As2PbS4 in R-3m, #166 by GAM → harmonic average of the effective mass of holes over crystal directions 2.396 m0
BiInSn in Pnma, #62 by r²SCAN → average volume per atom 29 Å³ per atom
CN3TiW3 in P3m1, #156 by MACE-MPA-0 (machine-learned potential) → second-order elastic constant C44 124.9 GPa, Poisson's ratio νH in the Hill approximation 0.375, longitudinal sound velocity vl (polycrystalline) 6.065 km/s, polycrystalline shear wave velocity 2.716 km/s, θD from the mean sound velocity 422.7 K
Pb3HgTe4 in P-1, P-1 order by GFN1-xTB (tight binding) (remark: doubtful) → incompressibility 86 GPa